Calculated properties

| formula | case | theory | remark | result |
|---|---|---|---|---|
| cleavage of AlCl₃* into AlCl₂* + Cl* on an Al₃Ta(110) slab terminated by Al and pre-covered by 8.6 CH₃O per nm² | periodic surface cell of 1.4 square nanometres | rev-vdW-DF2 | the saddle has no imaginary mode on a rigid slab; the surface itself rearranges; counts from the reactant's rearranged layer; the top may be too high, as its layer is in a higher form than the reactant's | Al-Cl separation at the saddle point for the dissociating bond 3.00 Å; net QTAIM charge on the adsorbate in the transition state -0.92 e; E_ZPE(TS) − E_ZPE(IS) 0.01 eV |
| reaction Al(N(CH3)2)3Cl* → Al(N(CH3)2)3* + Cl* on Al/Cu-terminated θ-CuAl2(101) | - | rev-vdW-DF2 | - | Al-Cl separation at the saddle point for the dissociating bond 2.44 Å; abs(ν_imag) at the TS, rigid slab 43 cm^-1; net QTAIM charge on the adsorbate in the transition state -1.06 e; E_ZPE(TS) − E_ZPE(IS) -0.04 eV |
| formation of Al(N(CH₃)₂)Cl* and Cl* from Al(N(CH₃)₂)Cl₂* on the Ni₂Al₃(101̄1) surface terminated by aluminum | - | rev-vdW-DF2 | - | Al-Cl separation at the saddle point for the dissociating bond 3.47 Å; abs(ν_imag) at the TS, rigid slab 55 cm^-1; net QTAIM charge on the adsorbate in the transition state -1.56 e; E_ZPE(TS) − E_ZPE(IS) -0.02 eV |